Computed values

Within r2SCAN meta-GGA, ScIrZn₂ [Pmmn] is found to have a quadrupole coupling size (Ir) of 266 MHz and a highest NQR line (Ir) of 134 MHz.